r2SCAN run on coincidence interface of Cu(111) with N-terminated TiN(111), matched at 4:3 surface cells, rotated by 30°, TiN strained by -2.4% and -2.4% (remark: an idealized interface) finished: closest approach of Cu and N atoms across the interface = 1.90 Å, closest approach of Cu and Ti atoms across the interface = 2.81 Å